Compound  Symmetry  Method  Threshold energy for direct absorption of 1 per micrometer [eV]  Calculated onset–gap separation (E_onset − E_gap) [eV]  Threshold energy for direct absorption of 10 per micrometer [eV]  α_direct at λ = 589 nm [per μm]  Ideal solar cell efficiency for a 0.5 μm thick absorber with direct absorption only [%]
CsRbTl2F4 (cesium rubidium thallium fluoride)  P2/m  r²SCAN shifted to the HSE06 gap  4.68  0.21  5.05  0.00  0.0
NaZnSc(SO4)3  R3c  r²SCAN shifted to the HSE06 gap  6.63  0.16  6.81  0.00  0.0
C9H7FeO4  P-1  r²SCAN+rVV10 shifted to the HSE06 gap  3.19  0.03  3.73  0.00  1.6
PbBiIO6  P312  r²SCAN shifted to the HSE06 gap  3.24  0.22  3.64  0.00  2.3
MgZrTeO6  P-31c  r²SCAN shifted to the HSE06 gap  4.85  0.10  5.32  0.00  0.0
C3H6N4O  P21/c  r²SCAN+rVV10 shifted to the HSE06 gap  6.32  0.10  6.97  0.00  0.0
FrFeF3  C2/m  r²SCAN+U shifted to the HSE06 gap  3.84  0.29  7.61  0.00  0.2
yttrium pyrogermanate  C2/m  r²SCAN shifted to the HSE06 gap  6.01  0.11  6.87  0.00  0.0